Formula	Symmetry	System	Method	Calculated VBM–CBM gap [eV]
Zn2Pt3	-	(0001) surface slab, ~11 Å slab cut parallel to {111} of the cubic parent structure, with Ir occupying the outermost Pt sites	DFT (PBEsol)	0.00
TaPt2	Cmcm	(001) surface, 11.8 Å film	DFT (PBEsol)	0.00
Cd8SeS3Te4	Pm	-	HSE06 hybrid DFT	0.88
RbLiGeF6	P312	-	PBEsol+D3	6.35
Ni5S8	C2/m	-	PBEsol+DMFT	0.00
Ta3NbN4	Imm2	-	DFT (PBEsol)	0.00
SnRbCl3 (100) surface	P21/m	16.5 Å thick layer	HSEsol	4.07
ZrLiSe2	P-3m1	-	HSE06 hybrid DFT	0.00
Sn3PdPt2La2Ca (010) surface	Amm2	13.1 Å thick layer	HSE06 hybrid DFT	0.00
Au2MgBa (10-10) surface	R-3m	8.1 Å thick layer	HSE06 hybrid DFT	0.00
Pd6LaTe2	I4mm	-	HSE06 hybrid DFT	0.00
Ag3KCl5F	Amm2	-	HLE17	0.00